Computed values

[HSE12] Na2 Rb1 Sc3 Te6 [No. 8]: bulk modulus K = 34 GPa
[HSE06] Sc2 Se1 Te2 [No. 9], applied [010]–[001] shear of +1.5% (remark: without LO-TO splitting): highest-frequency Γ mode without LO–TO splitting = 281 cm-1
[HSE06] monoclinic WO3 [No. 14], at a pressure of 5 GPa: calculated direct band gap = 3.302 eV; vs experiment: WO3 (P21/c) at ambient pressure: smallest direct gap 3.5 eV (direct optical gap, photoelectrochemical)
[r2SCAN] In4 N1 P3 [No. 38] (remark: without LO-TO splitting): highest-frequency Γ mode without LO–TO splitting = 450 cm-1
[PET-MAD-S 1.6+D3(BJ) (machine-learned potential)] Au2 Ga2 Se3 Te1 [No. 5]: volume per atom = 25.0 Å3/atom
[r2SCAN+SOC] Al4 Cu2 Rh1 [No. 65]: formation energy from the elements = -0.53 eV per atom
[HSE06] MgTeO4 [I-4], on the lattice of MgSeO4 (remark: without LO-TO splitting): highest-frequency Γ mode without LO–TO splitting = 880 cm-1
[r2SCAN] In1 Lu1 O8 Ta2 [No. 8]: average nearest-neighbor distance at the 6-coordinate Ta site = 2.013 angstrom
[PBEsol] Cu2 O3 Si1 [No. 44]: near-Fermi-level density of states (DOS, window half-width ≈ 0.2 eV) = 0.314 states/eV per atom
[PBEsol] Nb3Zn [Pm-3m] (remark: without LO-TO splitting): highest-frequency Γ mode without LO–TO splitting = 244 cm-1
[rSCAN] Al7 Ti1 [No. 225]: volume per atom = 15.9 Å3/atom
[PBEsol] Be1 Te2 Zn1 [No. 115] (remark: without LO-TO splitting): highest-frequency Γ mode without LO–TO splitting = 477 cm-1